Computed values

According to r2SCAN+rVV10, a Si atom (in Cl5Si2; bonded to 2 Cl and Si, and to Ge of the surface) of the adsorbed product of the step Ge-H* + Si2Cl6 → Ge-Si(SiCl3)Cl2* + HCl (SiCl3 = trichlorosilyl) on H-covered Ge(100)-p(2×1) with all dimers doubly occupied (one H per dimer Ge) (coverage = 0.78/nm2) (remark: the product may have lower forms) has a Si–Cl bond length of 2.06 angstrom, a d(Si–Si) of 2.33 angstrom, a Si–Ge(surf) bond length of 2.38 angstrom and a height above the topmost non-hydrogen atom of the adsorbate-free surface of 2.0 angstrom.